Ti₄C₃ (R3̄m), nitrogen incorporated on the carbon sublattice (NC) (6-fold site), 1-in-12 replacement; DFT (PBE); lattice constant a 3.536 Å; lattice constant c 24.50 Å; mean distance from the doped site to its 6 nearest neighbours 2.203 Å; change in volume per atom -0.591 %
InAuTe₂ (P3m1); DFT (PBE); lattice constant a 4.627 Å; lattice constant c 7.555 Å; density 6.722 g/cm³; mean distance to the nearest neighbour 2.791 Å; shortest distance between two atoms 2.696 Å
PbZnPd₆ (P4/mmm); DFT (r2SCAN); lattice constant a 5.675 Å; lattice constant c 3.928 Å
CdAl2S4 (I-4); DFT (LDA); lattice constant a 5.448 Å; lattice constant c 10.09 Å; vs experimental value: a = 5.564, c = 10.32 Å (thiogallate)
Hf₃SSe₅ (P3m1); r2SCAN+D3(BJ); lattice constant a 3.724 Å; lattice constant c 18.43 Å
Ni₃Cs₂P₂I₂ (Fmm2); DFT (PBEsol); lattice constant a 6.306 Å; lattice constant b 14.95 Å; lattice constant c 10.88 Å
HfSnSe4 (C2/m); PBE+D3(BJ); lattice constant a 24.82 Å; lattice constant b 3.752 Å; lattice constant c 6.683 Å; density 6.752 g/cm³; mean distance to the nearest neighbour 2.688 Å; β of the conventional cell 104.3 °
InSc₂N₃ (Immm), zirconium incorporated on the scandium sublattice (ZrSc), dopant: Zr, 10%; DFT (r2SCAN); lattice constant a 3.231 Å; lattice constant b 4.564 Å; lattice constant c 9.659 Å; mean distance from the doped site to its 6 nearest neighbours 2.248 Å; change in volume per atom 0.551 %
HfCoNiSi2 (I-4m2); DFT (PBEsol); lattice constant a 3.688 Å; lattice constant c 9.629 Å; density 8.935 g/cm³; mean distance to the nearest neighbour 2.356 Å; shortest distance between two atoms 2.233 Å
Sc₇YN₈ (P2/m), carbon incorporated on the nitrogen sublattice (CN) (site 2 of 4), 1-in-16 replacement; DFT (PBEsol); lattice constant a 5.557 Å; lattice constant b 3.205 Å; lattice constant c 10.64 Å; mean distance from the doped site to its 6 nearest neighbours 2.270 Å; change in volume per atom 0.778 %
cubic zinc(II) selenide; DFT (PBEsol); lattice constant a 5.630 Å; density 5.371 g/cm³; mean distance to the nearest neighbour 2.438 Å; shortest distance between two atoms 2.438 Å; vs experimental value: a = 5.67 Å (298 K), density = 5.26 g/cm³ (theoretical density)
MoTe₄Br (P1̄); PBE+D3(BJ); lattice constant a 6.793 Å; lattice constant b 7.682 Å; lattice constant c 7.688 Å; density 6.585 g/cm³; mean distance to the nearest neighbour 2.760 Å; mean spacing of the layers 6.354 Å
Cu2Sb (P4/nmm), Mg substituting for Cu (12-fold site), 1 in 16; DFT (PBEsol); lattice constant a 3.966 Å; lattice constant c 6.159 Å; mean distance from the doped site to its 12 nearest neighbours 2.747 Å; change in volume per atom 2.109 %
CoAgAl4 (R-3m); DFT (PBE); lattice constant a 4.139 Å; lattice constant c 20.69 Å
Ga₄PAs₂Sb (I4̄), germanium incorporated on the antimony sublattice (GeSb), 1-in-4 replacement; DFT (PBEsol); lattice constant a 5.678 Å; lattice constant c 11.42 Å; mean distance from the doped site to its 4 nearest neighbours 2.426 Å; change in volume per atom -1.419 %
ordered PtGe₀.₅Si₀.₅ (Pmn2₁); DFT (PBEsol); lattice constant a 3.638 Å; lattice constant b 5.707 Å; lattice constant c 5.993 Å; density 13.10 g/cm³; mean distance to the nearest neighbour 2.460 Å; shortest distance between two atoms 2.424 Å